DFT results

| Compound | Symmetry | System | Functional | Remark | Result |
|---|---|---|---|---|---|
| BiNdTe | P4/nmm, no. 129 | - | r2SCAN+rVV10 | - | G 35 GPa; E 88 GPa |
| C₂Na₂Pd | P-3m1, no. 164 | - | r2SCAN meta-GGA | - | average volume per atom 18 Å3/atom |
| hexagonal niobium disilicide | - | (22-43) slab | r2SCAN meta-GGA | - | E_surf 2.2 J m⁻² |
| Al₂AuLi | Fm-3m, no. 225 | - | G0W0 from r2SCAN | - | G0W0 quasiparticle lifetime of electrons 2 eV above the Fermi level 8.1 fs; inelastic mean free path of electrons at 2 eV from one-shot GW 8.0 nm; inelastic mean free path of electrons at 5 eV from one-shot GW 2.6 nm; quasihole lifetime at 2 eV from one-shot GW 13.3 fs; hole λ_inel (2 eV, G₀W₀) 15.8 nm |
| O₅Sb₂Sr₂ | P2₁/m, no. 11 | (001) slab | r2SCAN meta-GGA | - | E_surf 0.2 J m⁻² |
| In₅Li₅Ni₃O₁₅Zn₂ | Cm, no. 8 | - | r2SCAN meta-GGA | - | density 5.98 g cm⁻³; decomposition energy ΔEd (compound minus competing phases) 52 meV atom⁻¹; cohesive energy per atom 4.35 eV atom⁻¹ |
| AsBa₃N | Pnma, no. 62 | - | HSE06 hybrid DFT | - | computed VBM–CBM gap 1.1 eV |
| rutile nickel dioxide | - | - | r2SCAN meta-GGA | - | average volume per atom 9 Å3/atom |
| B₃CaLuO₇ | Cmm2, no. 35 | - | DD-r2SCANH with spin-orbit coupling | - | Eg^dir − Eg (DD-r2SCANH) 0.13 eV |
| FeKO₄Pt | Pmc2₁, no. 26 | - | r2SCAN+U | - | G 77 GPa; E 197 GPa |
| AlF₅Sn | P2₁/c, no. 14 | - | r2SCAN meta-GGA | - | bulk modulus K 27 GPa |
| Ba₉Cd₄Sb₈Te | Imm2, no. 44 | - | r2SCAN+rVV10 | - | κL along the highest-κ direction at 300 K (r2SCAN, BTE) 1.23 W m-1 K-1 |
| Tl8SeSBr4 | I-4 | - | DD-RSH-CAM with spin-orbit coupling | - | computed VBM–CBM gap 1.9 eV |
| ilmenite-type zinc metastannate | R-3, no. 148 | - | r2SCAN+rVV10 | - | magnetic moment per atom 0.0 μ_B/atom |
| LaO₄Sr₃ | P6₃/mmc, no. 194 | - | r2SCAN meta-GGA | the magnetic order is undecided | maximum local magnetic moment 0.26 Bohr magnetons |
| AgAuGa₂Te₄ | I-4, no. 82 | (100) slab | r2SCAN+rVV10 | - | E_surf 0.6 J m⁻² |